{"formula": "rhombohedral LiTi3O6", "sg": "No. 146", "case": "neutral Ti vacancy defect (VTi) (site 2 of 3), 40-atom cell, from the pure elements", "xc": "mBEEF", "remark": "doubtful: it includes the strain energy of another functional's geometry", "defect formation enthalpy ΔHf [eV]": 2.2}
{"formula": "rhombohedral KNbO3", "case": "substitutional In on the Nb site (InNb), 1 in 7", "xc": "r²SCAN-L", "remark": "doubtful", "M_tot per cell [Bohr magnetons]": 2}
{"formula": "monoclinic Ni2CoRu3Si4", "sg": "No. 10", "xc": "DFT-PBEsol", "remark": "doubtful: the cell and its end members may not have kept one structure", "E_mix (ref. NiCo2Si2 and NiRu2Si2, both Pmma) [meV/atom]": -20.28}
{"formula": "monoclinic V7Mo2", "sg": "No. 12", "xc": "PET-OMAD-S (machine-learned potential)", "remark": "without LO-TO splitting", "maximum zone-center phonon frequency (no LO-TO splitting) [cm^-1]": 272}
{"formula": "cubic InTe", "sg": "No. 225", "case": "substitutional Sr on the In site (SrIn), 1 in 16", "xc": "SG4", "remark": "doubtful: it includes the strain energy of another functional's geometry", "ΔE_sub [eV]": -2.0}
{"formula": "tetragonal Ru2CuO6", "sg": "No. 136", "case": "neutral H interstitial defect (H_i), 36-atom cell", "xc": "DFT-PBEsol", "mean density of states in a window of roughly ±0.4 eV centred on EF [states/eV per atom]": 0.586}
{"formula": "LaScPt2Ge2", "sg": "P-3m1", "case": "(10-10) surface, 3.8 Å film", "xc": "vdW-DF-C09", "mean density of states in a window of roughly ±0.2 eV centred on EF [states/eV per atom]": 1.210}
{"formula": "Pb2Sn2S3Te", "sg": "P-1", "case": "(100) surface, 20.7 Å film", "xc": "DFT (r2SCAN)", "remark": "doubtful: the cells may differ in a second way, such as a distortion that only some of them made, so their differences needn't come from the stated change", "specific surface energy [J/m2]": 0.3}
{"formula": "tetragonal Cu2ZnGaTe4", "sg": "No. 121", "case": "substitutional Co on the Cu site (CoCu), 1 in 8", "xc": "DFT-PBEsol", "ΔE_sub [eV]": 0.6}
{"formula": "Pb3SSeTe", "sg": "C2/m", "case": "(100) surface, 19.5 Å film", "xc": "optB86b-vdW", "E_vac − E_CBM [eV]": 4.2}
{"formula": "tetragonal CaCu2Zn2", "sg": "No. 139", "case": "substitutional Ag on the Zn site (AgZn), 1 in 10", "xc": "MS-B86bl", "remark": "doubtful: it includes the strain energy of another functional's geometry", "ΔE_sub [eV]": 0.2}
{"formula": "tetragonal Mg7Au2In", "sg": "No. 139", "case": "neutral antisite Mg on the Au sublattice (MgAu), 50-atom cell, from the pure elements", "xc": "PET-OMat-S (machine-learned potential)", "defect formation enthalpy ΔHf [eV]": 2.3}
{"formula": "YPt2Cu2", "sg": "I4/mmm", "case": "neutral Pt vacancy, 25-atom cell, from the pure elements", "xc": "DFT (r2SCAN)", "defect formation enthalpy ΔHf [eV]": 1.8}
{"formula": "tetragonal Ta2NbSe12I", "sg": "No. 114", "xc": "HISS", "remark": "doubtful: the cells may differ in a second way, such as a distortion that only some of them made, so their differences needn't come from the stated change", "theoretical electronic band gap [eV]": 1.1}
{"formula": "B2 PdIn", "case": "substitutional Mn on the Pd site (MnPd), 1 in 16", "xc": "DFT (LDA)", "mean density of states in a window of roughly ±0.4 eV centred on EF [states/eV per atom]": 0.404, "spin polarization around the Fermi energy [%]": -12.52, "maximum local spin moment [Bohr magnetons]": 3.407}
{"formula": "trigonal Zr3TiSeTe7", "sg": "No. 156", "xc": "MS-PBEl", "mean density of states in a window of roughly ±0.4 eV centred on EF [states/eV per atom]": 0.381}